Simulation summary

C16H36Ag2N4O5 (C2), (001) surface, ending in H over H, CH, CH (out of CH2) and H; r2SCAN+rVV10; E_surf 0.09 J/m2
sulfur trioxide(10-1) surface (No. 14), terminated by 2 O over S, from the bulk band edges; HSE; ionization potential (IP) 10.54 eV
Cu2Al2Te3Se (C2), F on Se's site; HSE; (+/-) charge transition level above the VBM 1.21 eV; (+/-) charge transition level below the CBM 0.83 eV
silver copper gallium selenide (AgCuGa2Se4) (No. 82), Ni dopant on a Cu site; r2SCAN with HSE06 band edges; zero-phonon line (ZPL) for electron capture at q = +1 0.70 eV; E_rel (e⁻ capture at q = +1) 0.14 eV; mean phonon energy Eph for capture of an electron by the +1 charge state 20 meV; lower-bound Huang-Rhys factor for capture of an electron by the defect with charge +1 7.1; classical nonradiative multiphonon (NMP) barrier for electron capture in charge state +1 0.53 eV; luminescence band maximum for radiative capture of an electron by the defect with charge +1 0.55 eV
Y4Zr3O12 (P-1), F on O's site, site 2i at 0.31 0.07 0.94; r2SCAN with HSE06 band edges; (+/0) charge transition level above the VBM 4.97 eV; donor ionization energy (+/0) 0.85 eV; acceptor ionization energy (0/-) 5.03 eV; (0/-) charge transition level below the CBM 0.80 eV
Y6Pt13Ga4 (Im-3m), (211) surface, ending in half a plane of Pt over Pt and, on the other side, ending in half a plane of Pt over 2 Y; r²SCAN; averaged surface energy E_surf 1.68 J/m2; average of the principal surface stresses (mean of both faces, tension positive) 1.2 N/m
UO3 (Pm-3m), interstitial Li; DD-RSH-CAM (remark: The perfect crystal gains by a distortion that a defect or a carrier set off in another calculation, so it is probably unstable at 0 K, and these numbers are for the undistorted form); (+/0) charge transition level above the VBM 2.00 eV; donor ionization energy (+/0) 2.53 eV
cubic yttrium oxide, Y vacancy paired with a Ca dopant on an Y site; HSE (remark: the host may rearrange around Ca_Y–v_Y(0)); binding energy Eb for neutral defects (energy cost of separating the pair) 0.88 eV
AsBaO6V(010) surface (No. 14), terminated by O over Ba, from the bulk band edges; r²SCAN; electron affinity (EA) 3.86 eV
Ag2Ba2NiO2Se2 (No. 139); r²SCAN; formation energy -1.46 eV per atom
yttrium scandium oxide (YSc3O6) (No. 11); r²SCAN; atomic volume 11.5 Å³ per atom
C4NTi5 (No. 166); r²SCAN; calculated bandgap energy 0.00 eV